1. alpha-quartz SiO2 in P3221, defect pair of an Al-on-Si substitution and a C-on-Si substitution (Al_Si–C_Si), charge 0, spin 1/2, about C1 symmetry, nucleus: Si with 4 O at 1.60 to 1.66 Å, 1.66 Å from the atom with the most spin: DD-PBE0 on HSE06 geometries net spin on the atom (in its Voronoi cell) -0.002 electrons
2. diamond cubic Si, defect pair of substitutional Al and substitutional Au (Al_Si–Au_Si), charge -1, spin 1/2, about Cs symmetry, nucleus: Au with 3 Si at 2.36 to 2.40 Å and 1 Al at 2.53 Å, part of the defect, 2.4 Å from the atom with the most spin: DD-PBE0 on HSE06 geometries net spin on the atom (in its Voronoi cell) 0.160 electrons
3. 4H-SiC, defect pair of interstitial N and interstitial O (N_i–O_i), 4H polytype, charge +2, spin 1/2, about Cs symmetry, nucleus: Si with 4 C at 1.85 to 1.90 Å, 2.77 Å from the atom with the most spin, mean of 2 alike: PBEsol on HSE06 geometries net spin on the atom (in its Voronoi cell) 0.035 electrons
4. HfO2 in Pca21, defect pair of a C-on-O substitution and a vacancy on the O sublattice (C_O–V_O), charge -1, spin 1/2, on the O site with 3 Hf at a mean 2.10 Å and the O site with 4 Hf at a mean 2.18 Å, about C1 symmetry, nucleus: C with 4 Hf at 2.08 to 2.17 Å, part of the defect, 4.42 Å from the atom with the most spin: r²SCAN on HSE06 geometries (remark: this charge is never the stable one; the electron may be partly the host's own) net spin on the atom (in its Voronoi cell) 0.069 electrons
5. beta-Si3N4, Ta-on-Si substitution (Ta_Si), charge 0, spin 1/2, about Cs symmetry, nucleus: Ta with 5 N at 1.94 to 2.73 Å, part of the defect and with the most spin: DFT-HSE06 net spin on the atom (in its Voronoi cell) 0.625 electrons, net s spin on the atom (in its PAW sphere) 0.118 electrons, net p spin on the atom (in its PAW sphere) 0.002 electrons, net d spin on the atom (in its PAW sphere) 0.587 electrons, net f spin on the atom (in its PAW sphere) 0.001 electrons